First-principles data

* AgNi5Te8 (space group I-4m2), neutral Ag-on-Te antisite (next to 4 Ni), 28-atom cell, from the pure elements: TM (remark: doubtful: it includes the strain energy of another functional's geometry) defect formation enthalpy ΔH_f 1.84 eV
* TbTi2Ga4 (space group I4/mmm), (101) surface, 4.2 Å film: r2SCAN meta-GGA D(E) averaged from about 0.2 eV below to about 0.2 eV above E_F 0.815 states/eV per atom, degree of spin polarisation around E_F -8.02 %, max. atomic spin moment m_s 6.060 Bohr magnetons
* tetragonal gold oxide AuO (space group I4_1/a): r2SCAN meta-GGA calculated minimum direct band gap 0.815 eV
* Hf3Ti3Al2 (space group Pmmm), Ge substituting for Al, 1 in 8: DFT (PBEsol) D(E) averaged from about 0.4 eV below to about 0.4 eV above E_F 1.002 states/eV per atom
* Cu5Si10Ge2P13 (space group Cm), far pair: HSE06 hybrid DFT (remark: doubtful: it includes the strain energy of another functional's geometry) energy of the pair relative to the two isolated defects -0.508 eV
* tetragonal Ba-Mg-In compound BaMgIn3 (space group I-4m2), (100) surface, 4.8 Å thick layer: DFT (PBEsol) calculated bandgap 0.00 eV
* trigonal strontium yttrium sulfide Sr2YS3 (space group P-3m1), neutral V(Y), 24-atom host supercell: r2SCAN+SOC D(E) averaged from about 0.4 eV below to about 0.4 eV above E_F 0.172 states/eV per atom
* CuZnBi (space group Cmcm), sheet, 1 layer: vdW-DF2 ΔH_f 0.09 eV/atom
* Pt2AgTe3 (space group P-3m1), (0001) surface, 10.3 Å film: HSE06 hybrid DFT (remark: doubtful) calculated minimum direct band gap 0.575 eV
* Fe2PdB2 (space group P4/mbm): r2SCAN meta-GGA D(E) averaged from about 0.4 eV below to about 0.4 eV above E_F 0.560 states/eV per atom, degree of spin polarisation around E_F -42.27 %, G_VRH 101.7 GPa, modulus of elasticity (Hill average) 263.4 GPa, C11 372.2 GPa, C12 164.4 GPa
* triclinic silver zinc indium sulfide AgZn3InS5 (space group P1), Cd(Zn) (site 1 of 6), 1 in every 12 substituted: DFT-LDA (remark: doubtful: it includes the strain energy of another functional's geometry) energy of substitution 0.38 eV
* Co2Cu5 (space group C2/m), (100) surface, 8.2 Å film: optPBE-vdW D(E) averaged from about 0.2 eV below to about 0.2 eV above E_F 0.769 states/eV per atom, degree of spin polarisation around E_F -56.81 %, max. atomic spin moment m_s 1.590 Bohr magnetons
* orthorhombic Co-Al compound Co2Al (space group Cmmm), (100) surface, 8.0 Å thick layer: r2SCAN meta-GGA D(E) averaged from about 0.2 eV below to about 0.2 eV above E_F 0.526 states/eV per atom, degree of spin polarisation around E_F -29.41 %, max. atomic spin moment m_s 2.079 Bohr magnetons
* In3Al2N2P3 (space group R3m), (11-20) surface, 5.7 Å film: r2SCAN meta-GGA nearest-neighbor distance averaged over all atoms 2.177 Å, z_max − z_min of the slab's atomic positions 4.764 Å, minimum nearest-neighbour distance 1.789 Å
* rhombohedral Zr-V-Al compound Zr2VAl3 (space group R-3m), Si(Al), 1 in every 12 substituted: HSE06 hybrid DFT D(E) averaged from about 0.4 eV below to about 0.4 eV above E_F 0.572 states/eV per atom
* Li2MgZrSe4 (space group P2/m): DFT (PBEsol) calculated widest band gap in the vicinity of the Fermi level 0.437 eV, calculated HOMO-LUMO energy gap ΔE_HL 0.437 eV
* rhombohedral Pt-Ni-Cu-Al compound Pt3NiCuAl3 (space group R3), neutral V(Al), pure-element reservoirs, 32-atom supercell: MACE-MPA-0 (machine-learned potential) defect formation enthalpy ΔH_f 2.86 eV
* tetragonal Sn2Ge5Si5 (space group P-4m2): r2SCAN meta-GGA lattice constant a 4.045 Å, c-axis lattice parameter 17.21 Å
* trigonal tantalum niobium nitride TaNbN2 (space group P-3m1): SevenNet-l3i5 (machine-learned potential) bulk elastic modulus 322 GPa
* tetragonal silver tin selenide Ag3SnSe4 (space group I-42m): DFT (PBEsol) D(E) averaged from about 0.4 eV below to about 0.4 eV above E_F 0.502 states/eV per atom
* trigonal BeZn2Se2Te (space group P3m1), (11-20) surface, 9.9 Å thick layer: DFT-LDA calculated bandgap 1.74 eV
* Ta5AlSi2 (space group I4/mcm): PET-OMAD-S (machine-learned potential) C44 108.4 GPa, Poisson's ratio (Voigt–Reuss–Hill average) 0.253
* orthorhombic Sc-Hf-Ti compound Sc14HfTi (space group Amm2), neutral V(Sc) (site 7 of 7), pure-element reservoirs, 32-atom supercell: HSE06 hybrid DFT (remark: doubtful: it includes the strain energy of another functional's geometry) defect formation enthalpy ΔH_f 2.26 eV
* FeCu2Ga3 (space group P4/mmm): DFT (PBEsol) lattice constant a 2.941 Å, c-axis lattice parameter 8.712 Å, crystal density 8.639 g/cm³, nearest-neighbor distance averaged over all atoms 2.520 Å, mean Fe–neighbor distance (8 nearest neighbors) 2.468 Å